Calculated properties

Calculations on the complex formed by Hf-site Sr and Hf-site Al in m-HfO2 with HSE (remark: the host may rearrange around Al_Hf–Sr_Hf(+1); a lower state of Al_Hf–Sr_Hf(+1) may be missing) yield a net spin moment (charge +1) of 2 μB.
Calculations on the complex formed by Ga-site Sn and Ga-site Hf in β-Ga2O3 with HSE yield a net spin moment (charge +2) of 0 μB.
Calculations on Cl on O's site next to Ga on Al's site in α-Al2O3 (R-3c) with HSE yield a net spin moment (charge +2) of 1 μB, a net spin moment (charge +1) of 0 μB and a net spin moment (charge -1) of 0 μB.
Calculations on the complex formed by an O interstitial and O-site S in α-quartz SiO2 (P3_221) with HSE yield a net spin moment (charge +1) of 1 μB, a net spin moment (charge 0) of 0 μB and a net spin moment (charge -2) of 0 μB.